When Ir on Al's site in NiAl (Pm-3m) is calculated with DFT (PBEsol) (remark: not checked against measurements), the relative formation energy of Ir (most stable site = 0) under extreme Ni-rich conditions, at which a native defect forms at no energy cost is 0.55 eV, the relative formation energy of Ir (most stable site = 0) under extreme Al-rich conditions, at which a native defect forms at no energy cost is 2.54 eV and the formation energy relative to the most stable Ir site, at the midpoint of the chemical potential range is 1.54 eV.